Computed values

rhombohedral Bi2Se3 [R-3m], In on Bi's site
functional: r²SCAN+rVV10 with HSE06 band edges
remark: a further charge may be stable; this method missed its lab check
sole stable charge state: 0.00 e

cubic dysprosium oxide, scandium-for-dysprosium substitution, at the 8a Wyckoff position with 6 O nearest neighbours, average distance 2.28 Å
functional: DD-RSH-CAM
remark: a further charge may be stable
sole stable charge state: 0.00 e

ordered In0.25Al0.75P [P-43m], nitrogen-for-phosphorus substitution, ordered alloy
functional: HSE06
sole stable charge state: 0.00 e

ordered Mg0.5Zn0.5Se [P-4m2], oxygen-for-selenium substitution, ordered alloy
functional: HSE06
sole stable charge state: 0.00 e